Computed values

AgC4N3 (space group Ima2), sheet, 2 layers | LDA (remark: doubtful) | electron band mass: 4.92 m_0